Calculated properties

At the DFT-r2SCAN level, BaCoCO<sub>2</sub> in P4/mmm, no. 123 shows a magnetization M of 0.09 μ_B/atom.
According to mBJ, Al2LuYO6 in P-3m1 ((10-10) biaxial strain, ε∥ = +2%, ε⊥ = 0) has a calculated bandgap of 5.34 eV.